Calculated properties

a-HfO2 with an OH site density of 6.7 sites/nm², reaction Hf(NEtMe)4 → HfC12H32N4(H)* (in which the surface's O-H bond parts, with what it took from the surface in brackets; Hf(NEtMe)4 = tetrakis(ethylmethylamido)hafnium) at a full inhibitor layer of aniline (bound by aniline + OH* → C6H6N* + H2O; 4.2 per nm²), less one molecule per cell,, 1.19 nm² supercell, gas pressure 10 Pa by transition-state theory on optB88-vdW//r²SCAN+rVV10 (remark: not checked against measurements; crowded by its periodic images; one patch of a glass that a learned potential made; the product can fall back, so it assumes a further step that takes 1 s; with estimated vibrations) -> log10 of the net turnover frequency in s⁻¹ at 150 °C, neglecting competing reactions -1.6, log10 of the net turnover frequency in s⁻¹ at 250 °C, neglecting competing reactions -4.8, log10 of the net turnover frequency in s⁻¹ at 350 °C, neglecting competing reactions -7.0